Simulation summary

CrMn2Ni [Fm-3m, No. 225], (110) facet, 8.0 Å thick
functional: MEAM (force field)
surface energy: 1.49 J/m²

Sc5SnBi4 [I4/m, No. 87], (110) facet, 19.8 Å thick
functional: PET-MAD-S 1.6 (machine-learned potential)
surface energy: 0.79 J/m²

TiRhPtAu [I-4m2, No. 119], (100) facet, 11.9 Å thick
functional: r2SCAN+SOC
remark: doubtful: it includes the strain energy of another functional's geometry
surface energy: 2.20 J/m²

ScRu4Sn3 [I4/mmm, No. 139], (100) facet, 4.5 Å thick
functional: PET-OMat-S (machine-learned potential)
surface energy: 1.47 J/m²

Ni2AuZn [Pmmn], (100) surface, 10.6 Å film
functional: PET-OMat-S (machine-learned potential)
surface energy: 1.30 J/m²

Zr4ZnGa [P4/mcc, No. 124], (101) facet, 4.1 Å thick
functional: PBEsol
surface energy: 1.79 J/m²

HfCoPt2 [I4/mmm, No. 139], (100) facet, 3.9 Å thick
functional: PBEsol
surface energy: 2.50 J/m²

Y3ZnGa3Ge2 [P-62m, No. 189], (10-10) facet, 6.1 Å thick
functional: PBEsol
surface energy: 1.15 J/m²

CoCu3Sn6 [P21/c, No. 14], (001) facet, 9.1 Å thick
functional: r²SCAN
surface energy: 0.79 J/m²

Ag3AsS4 [Pmn21], (100) surface, 11.6 Å film
functional: HSE06
surface energy: 0.23 J/m²

Zr2Fe3Si [P63/mmc, No. 194], (10-10) facet, 12.8 Å thick
functional: r2SCAN+rVV10
remark: doubtful: it includes the strain energy of another functional's geometry
surface energy: 2.67 J/m²

NpO2 [Fm-3m, No. 225], (110) facet, 3.8 Å thick
functional: PBEsol+U
remark: doubtful: it includes the strain energy of another functional's geometry
surface energy: 1.17 J/m²

AlNbCN [P3m1, No. 156], (11-20) facet, 6.4 Å thick
functional: r²SCAN
surface energy: 1.60 J/m²

PbMn2Cl6 [P-31m, No. 162], (10-11) facet, 12.4 Å thick
functional: r2SCAN+rVV10
remark: doubtful: it includes the strain energy of another functional's geometry
surface energy: 0.31 J/m²

RhAsTe [Pca21, No. 29], (010) facet, 12.3 Å thick
functional: r²SCAN
surface energy: 0.74 J/m²

SrCuGe [I41md], (100) surface, 8.6 Å film
functional: optB88-vdW
remark: doubtful: it includes the strain energy of another functional's geometry
surface energy: 1.04 J/m²

BaAu2SiSe4 [I222, No. 23], (001) facet, 4.1 Å thick
functional: r²SCAN
surface energy: 0.33 J/m²

Rh3Cu [P-6m2, No. 187], (11-20) facet, 8.0 Å thick
functional: PBEsol
surface energy: 2.55 J/m²

La3GeS2 [Immm, No. 71], (001) facet, 18.8 Å thick
functional: r2SCAN+SOC
surface energy: 0.87 J/m²

UPS [P4/nmm], (100) surface, 7.4 Å film
functional: LDA+SOC
remark: doubtful: it includes the strain energy of another functional's geometry
surface energy: 1.55 J/m²

VPd5 [Cmmm], (010) surface, 22.8 Å film
functional: MS-PBEl
remark: doubtful: it includes the strain energy of another functional's geometry
surface energy: 1.42 J/m²

Mn2Ge [P63/mmc, No. 194], (10-10) facet, 7.1 Å thick
functional: HISS
remark: doubtful: it includes the strain energy of another functional's geometry
surface energy: 0.34 J/m²

In3Ga2P2As3 [Cm], (010) surface, 4.1 Å film
functional: r2SCAN+D3(BJ)-ATM
surface energy: 0.62 J/m²

ThCr2Si2-type GdIr2Si2, (100) facet, 8.1 Å thick
functional: SevenNet-0 (machine-learned potential)
remark: not the ground state
surface energy: 1.47 J/m²